First-principles data

1. a-InGaZnO4 obtained at a quenching rate of 270 K ps⁻¹, O atom (bonded to 1 In, 1 Ga and 1 Zn; 3.16 Å from the defect) at interstitial H (charge -1; as H on metal; nearest metals Zn at 1.6 Å, Ga at 2.4 Å, Ga at 2.6 Å, Zn at 3.3 Å and Zn at 3.4 Å): r2SCAN (remark: not checked against measurements; a learned potential made the glass; usually not the lowest form at this charge; includes a lasting rearrangement of the glass; without the cell's charged background, about 0.2 eV higher per unit of positive charge; with the core hole its sign may differ) initial-state chemical shift of the O 1s binding energy from its mean in the defect-free film -0.45 eV, initial-state chemical shift of the O 1s XPS binding energy from the same atom's defect-free value 0.21 eV
2. In-Ga-Zn oxide (amorphous, 1:1:4 metal atomic ratio), O atom (bonded to 2 In and 2 Zn; to 2 In and 1 Zn without the defect; 3.46 Å from the defect) at an O vacancy holding one H (charge -1; as H on metal; the missing O was bonded to 1 In, 1 Ga and 2 Zn; nearest metals Zn at 1.6 Å, In at 1.6 Å, Zn at 2.1 Å, Zn at 2.4 Å and Ga at 2.9 Å): r2SCAN (remark: not checked against measurements; a learned potential made the glass; it may ionize in a larger cell; metals trap two of the electrons, and in HSE06 such forms are almost never as stable as charge +1; without the cell's charged background, about 0.2 eV higher per unit of positive charge; with the core hole its sign may differ) initial-state chemical shift of the O 1s binding energy from its mean in the defect-free film -0.46 eV, initial-state chemical shift of the O 1s XPS binding energy from the same atom's defect-free value 0.27 eV
3. In-Ga-Zn oxide (amorphous, 2:2:1 metal atomic ratio), O atom (bonded to 1 In, 1 Ga and 1 Zn; to 2 In, 1 Ga and 1 Zn without the defect; 2.92 Å from the defect) at interstitial H (charge -1; as a hydroxyl; nearest metals Zn at 2.3 Å, Ga at 2.4 Å, Ga at 2.4 Å, In at 2.8 Å and In at 2.9 Å): r2SCAN (remark: not checked against measurements; a learned potential made the glass; it may ionize in a larger cell; metals trap two of the electrons, and in HSE06 such forms are almost never as stable as charge +1; without the cell's charged background, about 0.2 eV higher per unit of positive charge; with the core hole its sign may differ) initial-state chemical shift of the O 1s binding energy from its mean in the defect-free film -0.57 eV, initial-state chemical shift of the O 1s XPS binding energy from the same atom's defect-free value -0.82 eV
4. In-Zn-O in the amorphous phase (In:Zn at. ratio 1:1), O atom (bonded to 2 In and 1 Zn; 2.82 Å from the defect) at an O vacancy (charge +2; the missing O was bonded to 3 In and 2 Zn; nearest metals In at 2.0 Å, In at 2.4 Å, Zn at 2.5 Å, Zn at 2.7 Å and In at 2.7 Å): r2SCAN (remark: not checked against measurements; a learned potential made the glass; without the cell's charged background, about 0.2 eV higher per unit of positive charge; with the core hole its sign may differ) initial-state chemical shift of the O 1s binding energy from its mean in the defect-free film 0.10 eV, initial-state chemical shift of the O 1s XPS binding energy from the same atom's defect-free value -0.20 eV
5. In-Ga-Zn oxide (amorphous, 5:1:3 metal atomic ratio), O atom (bonded to 2 In and 1 Zn; 2.97 Å from the defect) at interstitial H (charge -1; as a hydroxyl; nearest metals Zn at 2.4 Å, In at 2.6 Å, Zn at 2.6 Å, In at 2.7 Å and Zn at 2.9 Å): r2SCAN (remark: not checked against measurements; a learned potential made the glass; it may ionize in a larger cell; metals trap two of the electrons, and in HSE06 such forms are almost never as stable as charge +1; includes a lasting rearrangement of the glass; without the cell's charged background, about 0.2 eV higher per unit of positive charge; with the core hole its sign may differ) initial-state chemical shift of the O 1s binding energy from its mean in the defect-free film -0.57 eV, initial-state chemical shift of the O 1s XPS binding energy from the same atom's defect-free value -0.29 eV
6. In-Ga-Zn oxide (amorphous, 2:1:1 metal atomic ratio), O atom (bonded to 2 In, 1 Ga and 1 Zn; 3.63 Å from the defect) at interstitial H (charge -1; as a hydroxyl; nearest metals Zn at 2.1 Å, Zn at 2.3 Å, Ga at 2.3 Å, In at 2.7 Å and In at 3.0 Å): r2SCAN (remark: not checked against measurements; a learned potential made the glass; it may ionize in a larger cell; metals trap two of the electrons, and in HSE06 such forms are almost never as stable as charge +1; without the cell's charged background, about 0.2 eV higher per unit of positive charge; with the core hole its sign may differ) initial-state chemical shift of the O 1s binding energy from its mean in the defect-free film 0.45 eV, initial-state chemical shift of the O 1s XPS binding energy from the same atom's defect-free value -0.33 eV
7. amorphous In-Ga-Zn oxide (In:Ga:Zn = 10:1:1), O atom (bonded to 3 In; 3.80 Å from the defect) at an O vacancy holding two H (charge 0; as two H on metals; the missing O was bonded to 2 In, 1 Ga and 1 Zn; nearest metals Ga at 2.2 Å, Zn at 2.2 Å, In at 2.2 Å, In at 2.3 Å and In at 3.6 Å): r2SCAN (remark: not checked against measurements; a learned potential made the glass; with the core hole its sign may differ) initial-state chemical shift of the O 1s binding energy from its mean in the defect-free film -0.35 eV, initial-state chemical shift of the O 1s XPS binding energy from the same atom's defect-free value 0.07 eV
8. In-Ga-Zn oxide (amorphous, 2:1:2 metal atomic ratio), O atom (bonded to 1 In, 1 Ga and 2 Zn; 2.73 Å from the defect) at an O vacancy holding one H (charge -1; as H on metal; the missing O was bonded to 2 In, 1 Ga and 1 Zn; nearest metals Zn at 1.9 Å, In at 2.0 Å, In at 2.5 Å, Ga at 2.6 Å and Zn at 3.2 Å): r2SCAN (remark: not checked against measurements; a learned potential made the glass; metals trap two of the electrons, and in HSE06 such forms are almost never as stable as charge +1; without the cell's charged background, about 0.2 eV higher per unit of positive charge; with the core hole its sign may differ) initial-state chemical shift of the O 1s binding energy from its mean in the defect-free film 0.34 eV, initial-state chemical shift of the O 1s XPS binding energy from the same atom's defect-free value 0.10 eV